SiO2-covered Si(001), Si atom (bonded to 5 O at 1.65 to 1.81 Å; 1.8 Å from the defect's centre; 3.6 Å into the amorphous SiO2 from the interface) at an O dangling bond (backed by one Si) (charge -1; 4.0 Å into the amorphous SiO2 from the interface) in a stack
functional: r2SCAN ΔSCF on HSE06 geometries
remark: atoms' shifts narrowly missed their lab check; one small model of the interface; the frozen core made Si's shifts 12% too large in test molecules
defect-induced shift in the Si 2p binding energy of the same atom: -1.07 eV